## SrTe2 [#140]
GW (G₀W₀@PBE) results
calculated energy gap: 0.90 eV

## alpha-alane (aluminum hydride), +1% axial strain in the [0001] direction
DFT (LDA) results
conduction-band effective mass: 0.31 m_0

## C2ScTa [#166], +0.8% isotropic strain within the (0001) plane
PET-OMAD-S (machine-learned potential) results
lowest ω_opt(Γ) (< 0 if imaginary): 188.6 cm^-1

## Mo3N4Nb [#187]
DFT-PBEsol results
atomic volume: 10.0 Å³ per atom

## AgPd2Sn [#216]
DFT (LDA) results
electronic DOS in a window of about ±0.2 eV centered on the Fermi energy: 0.374 states/eV per atom
mean Fermi velocity ⟨vF⟩: 9.649 10⁵ m/s

## GeMo2Si3 [#39]
DFT-r2SCAN results
density: 6.997 g/cm³
mean NN distance: 2.591 Å
a-axis length: 9.150 Å
cell length b: 4.574 Å
lattice parameter c: 7.910 Å
mean bond length between the Mo site and its 10 nearest neighbours: 2.635 Å

## elpasolite Cs2I6LaLi
DFT-PBEsol results
⟨ε∞⟩: 3.950
orientationally averaged refractive index in the long-wavelength limit: 1.988
optical anisotropy Δn (ne − no): 0.000

## Ge6SiSn5 [#156], -3% biaxial strain in (11-20), no Poisson relaxation
SevenNet-0+D3(BJ) (machine-learned potential) results
E_strain: 17.18 meV atom⁻¹
⟨σ∥⟩ (tension positive): -3.463 GPa

## CoCu2Ni [#8]
DFT-PBEsol results
formation enthalpy: 0.10 eV/atom

## BiH2INa2 [#6]
PBE+D3 results
calculated energy gap: 0.37 eV

## arsenic pentafluoride (AsF5) [#87], +0.8% isotropic strain within the (001) plane
DFT (LDA) results
calculated energy gap: 4.16 eV

## GeN8Si5 [#6], -2% isotropic strain within the (001) plane
GFN1-xTB (tight binding) results
E_strain: 9.439 meV atom⁻¹
⟨σ∥⟩ (tension positive): -6.652 GPa

## Au2Br3Cl3Cs2 [#42], -1.2% isotropic strain within the (100) plane
DFT-PBE results
remark: doubtful
calculated energy gap: 0.63 eV

## cesium sodium scandium chloride (Cs2NaScCl6) [#123], at 8 GPa
PET-OMat-S (machine-learned potential) results
atomic volume: 24.2 Å³ per atom

## LaO6RbSrTe [#216]
SCAN results
remark: doubtful: it includes the strain energy of another functional's geometry
formation enthalpy: -2.49 eV/atom

## AgF4P [#65]
DFT-PBEsol results
density: 4.056 g/cm³
mean NN distance: 2.003 Å
a-axis length: 7.394 Å
cell length b: 7.467 Å
lattice parameter c: 3.186 Å
mean bond length between the P site and its 6 nearest neighbours: 1.998 Å

## Mg2ZnO3 [P-3m1]
DFT (LDA) results
lowest ω_opt(Γ) (< 0 if imaginary): 148.5 cm^-1

## BaO9Sr2Ti3 [#164], +2.25% biaxial strain in (0001), no Poisson relaxation
SevenNet-l3i5 (machine-learned potential) results
E_strain: 15.12 meV atom⁻¹
⟨σ∥⟩ (tension positive): 8.204 GPa

## GaInSeTe [#160], +1.5% isotropic strain within the (0001) plane
PBE+D3(BJ) results
E_strain: 2.760 meV atom⁻¹
⟨σ∥⟩ (tension positive): 1.025 GPa

## GeSn2 [#164], at 3 GPa
DFT-r2SCAN results
atomic volume: 29.4 Å³ per atom

## Ni3Pt [Fm-3m]
revPBE results
atomic volume: 12.5 Å³ per atom

## GeSi [#194]
DFT-PBE results
longitudinal acoustic velocity (polycrystalline average): 4.803 km/s
transverse acoustic velocity vT in polycrystalline form: 2.366 km/s
Debye temperature (elastic): 299.9 K

## Ga3O6Y [#146]
DFT-PBE results
atomic volume: 11.1 Å³ per atom

## TiTaNbC3 [I4mm], +1.6% biaxial strain in the (001) plane, other dimensions held
DFT-r2SCAN results
electronic DOS in a window of about ±0.2 eV centered on the Fermi energy: 0.328 states/eV per atom
E_strain: 12.75 meV atom⁻¹
⟨σ∥⟩ (tension positive): 11.34 GPa